{"compound": "F_O in the TiN(001)–m-HfO2(010)–TiN(001) capacitor stack with 3.7 surplus O per nm²", "system": "distance to the outermost electrode plane 10.0 Å, interface 1, in HfO2 (monoclinic), coordination 3 Hf, sheet density 9.4×10¹³ cm⁻²", "method": "LAK", "remark": "one site in one model; includes a wider rearrangement of the stack; not checked against measurements", "E^f at E_F of the metal electrode, vs. F2 and O2 molecules [eV]": -0.16}